Computed values

compound, space group, case, theory, remark, result
orthorhombic WMo₂N₃, Cmc2₁, external pressure of 5 GPa, PBEsol, -, density of states within about 0.4 eV of the Fermi level 0.445 states/eV per atom
monoclinic Ta₅TiC₆, C2/m, +3% biaxial strain parallel to (001), optB88-vdW, -, density of states within about 0.4 eV of the Fermi level 0.337 states/eV per atom
hexagonal NbW₂MoSe₈, P6̄m2, "-4.5% (0001) biaxial strain, out-of-plane dimension fixed", PBE, -, density of states within about 0.4 eV of the Fermi level 0.257 states/eV per atom
rhombohedral TiVSi, R3m, -, rev-vdW-DF2, -, density of states within about 0.4 eV of the Fermi level 0.957 states/eV per atom
trigonal GeSi₅C₅Sn, P3m1, -0.5% biaxial strain parallel to (0001), PBE, -, "density of states within about 0.4 eV of the Fermi level 0.126 states/eV per atom; energy relative to the unstrained cell 0.654 meV/atom; mean in-plane stress, positive in tension -1.769 GPa"
hexagonal HfSi, P6₃/mmc, -, PBE, -, density of states within about 0.4 eV of the Fermi level 0.228 states/eV per atom; energy relative to the Pnma structure 664.0 meV/atom
trigonal TaWSe₂Te₂, P3m1, -1.5% biaxial strain parallel to (0001), PBE+D3(BJ), doubtful, density of states within about 0.4 eV of the Fermi level 0.484 states/eV per atom
Ti2TaMoSe8, Pmm2, "+2.4% biaxial strain in the (010) plane, other dimensions held", r2SCAN+rVV10, -, density of states within about 0.4 eV of the Fermi level 0.497 states/eV per atom
orthorhombic TaWMo₂Se₈, Pmm2, +2.25% biaxial strain parallel to (010), LDA, -, density of states within about 0.4 eV of the Fermi level 0.246 states/eV per atom
hexagonal RbNi₄In₆, P6̄m2, -, SCAN, -, density of states within about 0.4 eV of the Fermi level 0.468 states/eV per atom
tetragonal Nb₂CuCo, P4/mmm, -, PBE, -, density of states within about 0.4 eV of the Fermi level 0.968 states/eV per atom; largest spin moment on one atom 0.710 μB
trigonal Ti₂SSeTe₂, P3m1, same cell size and shape as Hf₂SSeTe₂, PBE+D3(BJ), doubtful, density of states within about 0.4 eV of the Fermi level 0.441 states/eV per atom